Calculated properties

1. KH2PO3Se (Cm), +3.6% shear deformation between [100] and [010]: DFT-PBEsol calculated band gap 3.82 eV
2. B2PSb (I-42d): Hartree-Fock average volume per atom 14.8 Å³/atom
3. LuGaO3 (P63/mmc): SevenNet-l3i5 (machine-learned potential) enthalpy of formation -2.78 eV atom⁻¹
4. TiPd2Ag4 (C2/m), ε_[010] = +0.5%, uniaxial: DFT (r2SCAN) longest center-to-vertex distance in the Pd coordination polyhedron 3.126 angstrom
5. BaSrCaFeO6 (P4/nmm): hybrid DFT (HSE06) (remark: doubtful: it includes the strain energy of another functional's geometry) enthalpy of formation -2.05 eV atom⁻¹
6. NiAuCo3In (P-6m2): DFT (r2SCAN) enthalpy of formation 0.21 eV atom⁻¹
7. Cu9In2Ge (P4/mmm): HISS calculated band gap 0.00 eV
8. RbSrCl3 (P4/mbm): hybrid DFT (HSE06) average volume per atom 34.6 Å³/atom
9. Rh7Al (Fm-3m), biaxially strained by -0.75% in the (001) plane: TPSS near-Fermi-level density of states (DOS, window half-width ≈ 0.2 eV) 0.970 states/eV per atom
10. Rb3KNa2Li2Te4 (Fmm2): DFT (r2SCAN) average volume per atom 34.6 Å³/atom
11. Rb2SBr4 (I4/mmm): DFT (LDA) CBM effective mass 0.70 mₑ
12. LiO2Cl (Cmcm): DFT (r2SCAN) CBM effective mass 1.88 mₑ